Task: estimate the TASK result for a neutral selenium antisite on the chromium site (Se_Cr) in CrSbSe in P2_13 (supercell size: 24 atoms).
Answer: theoretical gap between filled and empty levels 0.000 eV

Q: What does r2SCAN give for the (110) face of Hf3Au5 in P4/mmm (7.4 Å thick)?
A: The density of states within about 0.2 eV of the Fermi level is 0.577 states/eV per atom.

Q: What does HSE06+D3(BJ) give for Sn4S6SeTe in P3m1?
A: The density of states within about 0.4 eV of the Fermi level is 0.116 states/eV per atom.

Task: estimate the PBEsol result for a neutral Fe vacancy (site 1 of 5) in MnFe8Pt2Pd in Pm (24-atom cell) (remark: not the ground state).
Answer: mean outward shift of the defect site's first shell of neighbours -0.034 Å and largest shift of a host atom 0.338 Å